Computed values

1T-ZrTe₂ (P3̄m1), holes | r2SCAN + spin-orbit coupling (remark: The undoped crystal's own electrons and holes change the coefficient by 10 μV/K or more up to 10²⁰ per cm³ at 300 K, up to 10²¹ at 600 K and up to 10²¹ at 900 K, and the second set's often at heavier doping and lower temperature too. Those values, of which some even have their sign reversed, hang on the overlap, and on giving electrons and holes the same relaxation time. r2SCAN can close a real gap. HSE06 gives these bands no gap) | thermoelectric power at 300 K and a carrier density of 1e+18 cm⁻³ -16 μV K⁻¹ | thermoelectric power at 300 K and a carrier density of 1e+19 cm⁻³ -16 μV K⁻¹ | thermoelectric power at 300 K and a carrier density of 1e+20 cm⁻³ -15 μV K⁻¹ | thermoelectric power at 300 K and a carrier density of 1e+21 cm⁻³ 9 μV K⁻¹
Ta₂ZnO₆ (C2/m), holes | r2SCAN + spin-orbit coupling | thermoelectric power at 300 K and a carrier density of 1e+18 cm⁻³ 691 μV K⁻¹ | thermoelectric power at 300 K and a carrier density of 1e+19 cm⁻³ 493 μV K⁻¹ | thermoelectric power at 300 K and a carrier density of 1e+20 cm⁻³ 297 μV K⁻¹ | thermoelectric power at 300 K and a carrier density of 1e+21 cm⁻³ 117 μV K⁻¹
CuHo₂KSe₄ (Cmcm) | r2SCAN+rVV10 and r2SCAN | average ħω_LO 21 meV
Al₂GaAs₃ (Cc), holes | r2SCAN + spin-orbit coupling | thermoelectric power at 600 K and a carrier density of 1e+18 cm⁻³ 595 μV K⁻¹ | thermoelectric power at 600 K and a carrier density of 1e+19 cm⁻³ 398 μV K⁻¹ | thermoelectric power at 600 K and a carrier density of 1e+20 cm⁻³ 216 μV K⁻¹ | thermoelectric power at 600 K and a carrier density of 1e+21 cm⁻³ 89 μV K⁻¹
RhBO₃ (R3̄c) | r²SCAN | rms displacement of Rh along c at 298 K 0.049 Å | 298 K rms displacement ⟨u_⊥c²⟩^(1/2) of rhodium atoms 0.043 Å | rms displacement of B along c at 298 K 0.067 Å | 298 K rms displacement ⟨u_⊥c²⟩^(1/2) of boron atoms 0.056 Å | rms displacement of O along c at 298 K 0.076 Å | 298 K rms displacement ⟨u_⊥c²⟩^(1/2) of oxygen atoms 0.059 Å
InScMn₂O₆ (R3), T/K = 600 | r2SCAN+U | median phonon mean free path for heat conduction 25 nm | median group velocity of heat-carrying phonons 3.5 km/s | κ-weighted median phonon relaxation time 5.4 ps
FeCaP₂O₇ (P1̄) | r2SCAN+U | average on-site force constant of Ca 114 N/m | average on-site force constant of Fe 138 N/m | average on-site force constant of P 1027 N/m | average on-site force constant of O 358 N/m
3R-MoSeS (R3m), at 600 K | r2SCAN+rVV10 | κ-weighted median phonon group velocity for transport along the most conductive direction 2.7 km/s | median relaxation time of heat-carrying phonons along the highest-κ direction 15 ps
PtP₂S₆ (R3), T/K = 600 | r2SCAN+rVV10 | median phonon mean free path for heat conduction 59 nm | median group velocity of heat-carrying phonons 3.1 km/s | κ-weighted median phonon relaxation time 17 ps
Bi4Nb2O11 (P-1) | r²SCAN | ε_inf 5.91 | ionic permittivity 78.2 | index of refraction (n) 2.43 | refractive index anisotropy (Δn) 0.093 | below-gap reflectance 0.174 | electronic polarizability α_e 36.7 Å³ per formula unit
Cu₉SbAs₂S₁₂ (I4̄2m) | r²SCAN | single-axis rms displacement u_rms (Cu, 298 K) 0.122 Å | single-axis rms displacement u_rms (Sb, 298 K) 0.089 Å | single-axis rms displacement u_rms (As, 298 K) 0.084 Å | single-axis rms displacement u_rms (S, 298 K) 0.096 Å
LaIr2GeSi (I4mm) | PBEsol + spin-orbit coupling | electron–phonon coupling constant λ 0.30 | share of the total EPC constant due to the three lowest-frequency phonon branches 28 % | SC transition temperature (Tc) 0.00 K | T_c (anisotropic) 0.00 K | phonon-enhanced Sommerfeld coefficient 5.9 mJ/(K² mol of formula units) | total DOS at the Fermi level (both spins) 0.39 per eV per atom